compound & space group & case & functional & remark & result \\
\hline
amorphous Ga2O3 & - & O atom (bonded to 3 Ga; to 2 Ga without the defect; 3.27 Å from the defect) at an O vacancy holding two H (charge 0; as two H on metals; the missing O was bonded to 3 Ga; nearest metals Ga at 1.6 Å, Ga at 2.0 Å, Ga at 2.1 Å, Ga at 3.0 Å and Ga at 3.6 Å) & LAK on r2SCAN geometries & such values missed their lab check; a learned potential made the glass & ¹⁷O quadrupolar coupling constant C_Q 4.28 MHz \\
Al(CH3)3(ads) → Al(CH3)2(ads) + CH3(ads) on θ-CuAl2(001) (Al-terminated, I precoverage 6.8 nm⁻²) & - & periodic surface cell of 1.46 square nanometres & RPBE//rev-vdW-DF2 & the surface itself rearranges; the layer rearranges into a higher form than its reference, and a lower one may exist; any barrier to entering the layer is left out; only an estimate, as no saddle converged & transition-state energy relative to the gas-phase reactant 1.39 eV \\
gas-phase dissociation MgCp(NHMe) → MgCp + NHMe & - & - & CCSD(T)//ωB97X-D3(BJ) & not checked against measurements & 0 K bond dissociation energy 3.21 eV \\
isolated Fe adatom on the bare GaN(10-10) surface & - & - & r2SCAN+rVV10 & a lower site may have been missed & closest N separation at the diffusion saddle point (lowest-barrier hop) 2.10 Å; adatom height at the transition state of the easiest hop, relative to the clean surface's outermost atom 1.29 Å; q_Bader at the saddle point of the easiest hop 0.54 e; adatom local spin magnetic moment, magnitude, by Hirshfeld analysis at the saddle of the minimum-barrier hop 3.70 Bohr magnetons \\
Ta(NtBu)(NEt2)3 adsorbed on fluorinated bixbyite Y2O3(111), with 3.1 bridging F per nm² & - & undissociated, 0.52 molecules/nm² & r2SCAN+rVV10 & a bond of the surface opens & Q_Bader(adsorbate), net -0.05 e; vacuum-level change caused by the adsorbate -0.38 eV \\
substitutional Ti on the Ni site of the Σ9(221)[1-10] symmetric tilt grain boundary in CsCl-type NiAl & - & GB solute coverage = 1.35 atoms nm⁻² & LAK + Landauer transport & the same calculation in r2SCAN missed its lab check on pure metals' clean boundaries; a lower structure may exist; may not be converged & ΔRA relative to the clean boundary 0 fΩ m²; resistance–area product (RA) 1.18 fΩ m²; average electron reflection coefficient 55.5 %; area-normalized Landauer conductance 0.4711 ×10¹⁵ S/m² \\
Cr adatom defect on a suspended 1T-HfS2 monolayer & - & - & r2SCAN+rVV10 & not checked against measurements & defect formation energy in the neutral charge state, with the Cr chemical potential set by bcc Cr 1.34 eV \\
Ru2Al3 & I4/mmm & vacancy-mediated migration of Zn, Al-site substitutional–vacancy pair, vacancy also on the Al site & RPBE on r2SCAN geometries & not checked against measurements & E_b(solute–vacancy), with E_b > 0 for attraction 0.02 eV \\
the reaction IrF6* → IrF5* + F* on Si-terminated IrSi(011) (axes b < a < c) precovered with 3.8 N(CH3)2 per nm² & - & 1.57 nm² cell & optB88-vdW//rev-vdW-DF2 & the same calculation in rev-vdW-DF2 missed its lab check on clean surfaces' barriers; the layer rearranges into a higher form than its reference, and a lower one may exist & E_TS − E_IS, with the adsorbed reactant as initial state 0.41 eV \\
NbAs & I41md & free-standing 1.13 nm thick (112) film, 10 atomic layers, unlike faces with the top one Nb-terminated, with 3.2 O atoms/nm² adsorbed in an ordered layer on the top face & PBEsol on rescaled r2SCAN geometries & functionals differ widely on its moments & maximum atomic magnetic moment 0.00 Bohr magnetons \\
hydroxylated α-Al2O3(0001) surface (15.3 bridging OH nm⁻²) & - & reaction O-H* + Fe(iPr-amd)2 → O-Fe(iPr-amd)* + HiPr-amd (first ligand exchange; iPr-amd = N,N'-diisopropylacetamidinato), 1.37 nm² simulation cell & transition-state theory on ωB97M-V//r2SCAN+rVV10 & r2SCAN+rVV10 missed its lab check on barriers; crowded by its periodic images; the products lie above the transition state & base-10 logarithm of the rate constant (s⁻¹) at 100 °C, with the adsorbed state as the initial state 8.3; base-10 logarithm of the rate constant (s⁻¹) at 200 °C, with the adsorbed state as the initial state 9.3; base-10 logarithm of the rate constant (s⁻¹) at 300 °C, with the adsorbed state as the initial state 9.9; base-10 logarithm of the rate constant (s⁻¹) at 400 °C, with the adsorbed state as the initial state 10.3 \\
amorphous Ga-Zn oxide (Ga:Zn = 1:2) & - & Zn atom (bonded to 4 O; 2.69 Å from the defect) at interstitial H (charge +1; as a hydroxyl; nearest metals Ga at 2.5 Å, Zn at 2.6 Å, Zn at 2.7 Å, Ga at 2.8 Å and Zn at 3.0 Å) & HSE06 on r2SCAN geometries & such values missed their lab check; a learned potential made the glass; includes a lasting rearrangement of the glass & ⁶⁷Zn C_Q 19.0 MHz \\
α-cristobalite SiO2(101) surface with 4.9 single silanol groups per nm² & - & band of the antisymmetric Ti-O stretch of O bonded to C and Ti (mixed with the O-C stretch of CH3 bonded to O; one mode per cell) at the reacting site after the step Hf-O-H* + Ti(OMe)4 → Hf-O-Ti(OMe)3* + MeOH (earlier: HfCl4 binds at O-H and loses Cl as HCl, then H2O replaces the grafted group's Cl with OH, releasing HCl (three times)), slab model with a cell area of 1.6 nm² & PBEsol & the product may have lower forms & average bond length for the stretching mode 1.780 Å \\
A-type lanthanum(III) oxide & - & Hf-Hf pair (Hf_La–Hf_La), charge +1, spin 1/2, about C1 symmetry, nucleus: O with 1 Hf at 2.02 Å and 3 La at 2.46 to 2.72 Å, part of the defect, 2.02 Å from the atom with the most spin & PBEsol on HSE06 geometries & this charge is never the stable one & ¹⁷O isotropic hyperfine coupling constant -8.54 MHz; ¹⁷O anisotropic HFCC A_aniso (A∥ = A_iso + 2A_aniso) -1.00 MHz; ¹⁷O quadrupolar coupling constant C_Q 0.89 MHz; site spin magnetisation (Voronoi-cell integration) 0.010 electrons \\
InGaZnO4 & P2/m & W on In's site next to interstitial F, Ga and Zn ordered in rows, charge +1, spin 1/2, on the In site with 6 O at a mean 2.19 Å, about Cs symmetry, nucleus: Ga with 5 O at 1.86 to 2.09 Å, 3.64 Å from the atom with the most spin & PBEsol on HSE06 geometries & sensitive to the k-mesh; the isotropic part lacks core polarization & ⁶⁹Ga isotropic hyperfine coupling 40.2 MHz; anisotropic part (A∥ − a_iso)/2 of the ⁶⁹Ga hyperfine interaction 0.52 MHz \\
dissociation of adsorbed Si2H6 into adsorbed SiH3SiH2 and H on O-covered, Si-terminated tetragonal MoSi2(112) (7.3 O nm⁻²) & - & periodic surface cell of 1.24 square nanometres & rev-vdW-DF2 & this method missed its lab check on clean surfaces' barriers; the surface itself rearranges; the layer rearranges into a lower form than its reference; counts from the reactant's rearranged layer; may include a further rebuilding of the surface; a lower path may have been missed & reverse barrier height, E_b,rev, from products at infinite separation on the surface 0.78 eV \\
cleavage of the Si–O bond by aqueous NH2O⁻ in the Si(OSiH3)3-OH cluster model of SiO2 & - & associative pathway, 3 additional explicit waters, etchant concentration 1 mol/L & ωB97M-V/SMD//B3LYP-D4 & this method missed its lab check & reactant-complex free energy at 25 °C, referenced to the free reactants -30.9 kJ/mol; Gibbs free energy of the first transition state (Si-O bond formation and H transfer) relative to the separated reactants at 25 °C 11.8 kJ/mol; ΔG(separated reactants → intermediate adduct) at 25 °C -12.4 kJ/mol; G(TS2) − G(separated reactants) for the Si–O bond-breaking step at 25 °C 52.4 kJ/mol; ΔG of the product complex vs. separated reactants (25 °C) 35.6 kJ/mol \\
6-atom Mg cluster on clean beta-phase Mo2N(001) & - & adsorption only, no surface reaction & RPBE & the same calculation in r2SCAN+rVV10 missed its lab check; a larger cell may hold a lower, longer shape & E(heaped or upright) − E(flat-lying) 0.75 eV \\
inward migration of boron at the stepped (211) surface of rhodium & - & 1.4 B atoms/nm², from the lowest-energy site within 2.15 Å below the surface to the lowest-energy site at a depth of 2.15–4.3 Å & rev-vdW-DF2 & not checked against measurements & overall barrier height excluding zero-point energy 2.27 eV; zero-point energy correction to the barrier -0.03 eV; pre-exponential factor at 300 °C 9.3e+12 s⁻¹ \\
bare RuAl(110) & - & Co atom (bonded to 5 C, and to 2 Al and 2 Ru of the surface) of intact adsorbed CoCp2, coverage 1.00 per nm² & r2SCAN ΔSCF on r2SCAN+rVV10 geometries & its lab check passed, but had no case like this; partly dissociated, with a bond stretched by over 18%; may be in another magnetic state; its calibration, in a metal, may not carry over; at best metastable, as a reacted form is lower; less sure for a transition metal in a compound & binding energy of the Co 2p3/2 photoemission line (zero at the Fermi level, calibrated using one measured line) 777.89 eV \\
ruthenium metal & P6_3/mmc & Mn solute atom at the (0001) surface, unreconstructed stepped (01-19) surface, terraces averaging 10.5 Å in width between alternating A- and B-type steps, Mn adatom bound to the A-type step (close-packed, square microfacet), 1 Mn per 8.1 Å of step length & RPBE on rescaled PBEsol geometries & - & local magnetic moment on Mn 3.6 Bohr magnetons \\
the reaction ZrBr2* → ZrBr* + Br* on Si-terminated ZrSi2(021) (axes c < a < b) & - & - & r2SCAN+rVV10//rev-vdW-DF2 & this method puts whole depositions too far uphill & reaction energy E_rxn, non-interacting separate adsorbates 0.00 eV \\
a single Bi adatom at a close-packed step of fcc Co(100) & - & - & r2SCAN+rVV10 & this method missed its lab check on metal adatoms & energy change on adsorbing a free atom at the step's foot (negative if bound) -4.199 eV \\
4H-carborundum & - & N-vacancy pair (N_C–V_Si), hk configuration, C(h) and Si(k) sites, total magnetic moment 1 μ_B for q = 0 and 2 μ_B for q = -1 & HISS & may be a broken-symmetry spin state; such values missed their lab check & vertical emission energy for radiative capture of an electron by the defect in charge state 0 1.43 eV; vertical optical transition energy for electron ionization at q = -1 2.15 eV; vertical emission energy for radiative capture of a hole by the defect in charge state -1 1.53 eV; E_abs for hole photoemission to the valence band from q = 0 (vertical) 2.25 eV \\